Q: What does DFT-r2SCAN give for an O atom (neighbours Ga at 1.84 Å (which has 4 O), Ga at 1.88 Å (4 O), In at 2.24 Å (6 O); 3.07 Å from the defect) at an O vacancy holding one H (charge -1; as H on metal; the missing O was bonded to 1 In and 2 Zn; nearest metals Zn at 1.9 Å, In at 2.4 Å, Zn at 2.8 Å, Ga at 3.2 Å and Ga at 3.4 Å) in low-density amorphous structure of InGaZnO4 at 5.24 grams per cubic centimetre (remark: such values missed their lab check; a learned potential made the glass; metals trap two of the electrons, and in HSE06 such forms are almost never as stable as charge +1)?
A: The quadrupole coupling C_Q of ¹⁷O is 4.39 MHz and the field-gradient asymmetry η is 0.89.

Task: estimate the PBEsol ΔSCF on r2SCAN+rVV10 geometries result for a Cl atom (bonded to Hf, and to Al of the surface; one of 2 alike) of intact adsorbed HfCl4 on clean (111) surface of aluminum (0.91 nm⁻² coverage) (remark: its lab check passed, but had no case like this).
Answer: core-level Cl 2p3/2 binding energy (from the Fermi level, calibrated to one measured line) 199.06 eV

Q: What does DFT-PBEsol give for B4-type AlN with 41.7% of its cation sites occupied by Sc, columnar dopant ordering along the c axis (Al28Sc20N48 cell relaxed to zero stress, spatially uniform P reversal passing through the layered hexagonal configuration) (remark: not checked against measurements)?
A: The switching barrier is 39.5 meV per formula unit and the energy of the reversed state relative to the start, with the dopants left in place is -0.1 meV per formula unit.

Q: What does ωB97M-V//ωB97X-D3(BJ) give for the gas-phase dissociation BCl(NMe2)⁻ → BCl⁻ + NMe2 (remark: not checked against measurements)?
A: The dissociation energy at 0 K is 4.34 eV.